Compound; Space group; System; Functional; Remark; Formation energy [eV]
scandium copper phosphide (ScCu4P2); P42/mnm; neutral Sc on the Cu site, 28-atom cell, from the pure elements; PET-OMat-S (machine-learned potential); -; -0.15
Zr3HfS7Se; P3m1; neutral S vacancy defect (site 1 of 7), 36-atom cell, from the pure elements; optB88-vdW; doubtful: it includes the strain energy of another functional's geometry; 3.87
Sn6Ge7Si3; Pm; neutral Ge on the Sn site (site 3 of 6), 32-atom cell, from the pure elements; LDA; doubtful: it includes the strain energy of another functional's geometry; -0.06
Si7CGe6; R3; neutral F interstitial, 28-atom cell, from the pure elements; PBEsol; -; -1.79